DFT results

Formula; Space group; Case; Functional; Remark; Surface energy per unit area [J/m2]
WB2S4; P3m1; (01-13) facet; r²SCAN+rVV10; may be polar; 0.99
SrSbO3; R-3; (0001) facet; r²SCAN; -; 0.25
SrLa4Pb2GeBi; C2/m; (111) facet; r²SCAN; -; 0.82
Ni2InP; Pmmn; (101) surface, no spin; PBEsol; -; 1.27
ruthenium phosphide (RuP); P-1; (11-1) facet; r²SCAN; -; 1.47
intermetallic LiCu2Sn; Pmmn; (010) facet; r²SCAN; perhaps lowered by a distortion; 0.84
K2Cd2(SO4)3; P213; (100) surface; r²SCAN; -; 0.45
Ta5W4B2; P4/mbm; (001) surface; r²SCAN; -; 3.36